Q: What does PET-MAD-S 1.6 (machine-learned potential) give for Pd substituting for Pt in SrPtZn (Pnma) (1 in 8)?
A: The ΔE_sub is 0.58 eV.

Task: estimate the SOGGA result for Y incorporated on the Sr sublattice (Y_Sr) (16-fold site) in Sr5Ga9 (#166) (1 in every 10 substituted) (remark: doubtful: it includes the strain energy of another functional's geometry).
Answer: ΔE_sub -0.43 eV

Task: estimate the hybrid DFT (HSE06) result for As incorporated on the Bi sublattice (As_Bi) in SrBiNO5 (#1) (1 in every 4 substituted).
Answer: ΔE_sub 0.23 eV

Q: What does r2SCAN+SOC give for Cu incorporated on the Ir sublattice (Cu_Ir) (site 1 of 3) in Ir3PtGe4 (#6) (1 in every 12 substituted) (remark: doubtful: it includes the strain energy of another functional's geometry)?
A: The ΔE_sub is 0.31 eV.

Task: estimate the hybrid DFT (HSE06) result for Br incorporated on the Te sublattice (Br_Te) (4-fold site) in ZrTiTe3 (#2) (1 in every 18 substituted).
Answer: ΔE_sub 0.35 eV

Task: estimate the r2SCAN+rVV10 result for Zn incorporated on the Ni sublattice (Zn_Ni) in Y2CoNiO6 (#148) (1 in every 4 substituted).
Answer: ΔE_sub -0.41 eV

Q: What does DFT-PBEsol give for C incorporated on the Se sublattice (C_Se) in stannite-type copper cadmium tin selenide (1 in every 16 substituted)?
A: The ΔE_sub is 4.00 eV.

Q: What does DFT (r2SCAN) give for Sb incorporated on the Se sublattice (Sb_Se) (site 2 of 2) in ordered Cd0.5Zn0.5Se0.5Te0.5 (#24) (1 in every 8 substituted) (remark: doubtful)?
A: The ΔE_sub is 2.06 eV.

Task: estimate the hybrid DFT (HSE06) result for O incorporated on the N sublattice (O_N) in tantalum mononitride (TaN) (#109) (1 in every 18 substituted) (remark: doubtful: it includes the strain energy of another functional's geometry).
Answer: ΔE_sub 0.26 eV

Q: What does DFT (LDA) give for Pd incorporated on the Cu sublattice (Pd_Cu) in NbIrCu4 (#216) (1 in every 16 substituted) (remark: doubtful: it includes the strain energy of another functional's geometry)?
A: The ΔE_sub is 0.34 eV.

Task: estimate the DFT-PBEsol result for Sn incorporated on the Sb sublattice (Sn_Sb) in Y8Sb3Te4S (#166) (1 in every 6 substituted).
Answer: ΔE_sub 0.75 eV

Task: estimate the OFR2 result for Cd incorporated on the Zn sublattice (Cd_Zn) (site 2 of 2) in Zn3Sn2O7 (#36) (1 in every 12 substituted) (remark: doubtful: it includes the strain energy of another functional's geometry).
Answer: ΔE_sub 0.79 eV

Task: estimate the hybrid DFT (HSE06) result for Zr incorporated on the Nb sublattice (Zr_Nb) in Mg3Nb6O11 (#164) (1 in every 12 substituted) (remark: doubtful: it includes the strain energy of another functional's geometry).
Answer: ΔE_sub -0.35 eV

Task: estimate the r2SCAN+rVV10 result for Mg incorporated on the Pb sublattice (Mg_Pb) in beta-lead(IV) oxide (#136) (1 in every 8 substituted).
Answer: ΔE_sub 0.03 eV

Q: What does rMS-RPBEl give for Sn incorporated on the Hf sublattice (Sn_Hf) (next to 1 C and 4 N) in Hf8C3N4 (#12) (1 in every 16 substituted) (remark: doubtful: it includes the strain energy of another functional's geometry)?
A: The ΔE_sub is 5.07 eV.

Q: What does PET-OMat-S (machine-learned potential) give for Sn substituting for Al (next to 9 Al and 3 Cr) in Cr5Al8 (R3m) (1 in 16)?
A: The ΔE_sub is 1.81 eV.

Task: estimate the TM result for Se substituting for Cl in NaO2Cl (C2/c) (1 in 6) (remark: doubtful: it includes the strain energy of another functional's geometry).
Answer: ΔE_sub -1.59 eV

Task: estimate the hybrid DFT (HSE06) result for In incorporated on the Sb sublattice (In_Sb) in A15 V3Sb (#223) (1 in every 8 substituted).
Answer: ΔE_sub 1.80 eV

Q: What does rSCAN give for P incorporated on the N sublattice (P_N) (next to 5 Ti and 1 Zr) in ordered Zr0.2Ti0.8N (#87) (1 in every 15 substituted) (remark: doubtful: it includes the strain energy of another functional's geometry)?
A: The ΔE_sub is 3.73 eV.

Q: What does OFR2 give for Mn incorporated on the Fe sublattice (Mn_Fe) in V3Fe (#223) (1 in every 8 substituted) (remark: doubtful: it includes the strain energy of another functional's geometry)?
A: The ΔE_sub is 0.13 eV.

Task: estimate the HSE06+D3(BJ) result for Sb incorporated on the Te sublattice (Sb_Te) (site 1 of 4) in ZrSeTe (#8) (1 in every 12 substituted).
Answer: ΔE_sub 1.64 eV

Task: estimate the DFT (LDA) result for Cl incorporated on the F sublattice (Cl_F) in manganese(II) hexafluorotitanate (MnTiF6) (#225) (1 in every 24 substituted) (remark: doubtful: it includes the strain energy of another functional's geometry).
Answer: ΔE_sub 2.49 eV

Q: What does vdW-DF2 give for Ta incorporated on the Nb sublattice (Ta_Nb) in NbW6Mo (#65) (1 in every 4 substituted) (remark: doubtful: it includes the strain energy of another functional's geometry)?
A: The ΔE_sub is -0.06 eV.

Q: What does SevenNet-l3i5 (machine-learned potential) give for Ga incorporated on the Cd sublattice (Ga_Cd) in Cd2ZnO3 (#44) (1 in every 10 substituted)?
A: The ΔE_sub is -2.12 eV.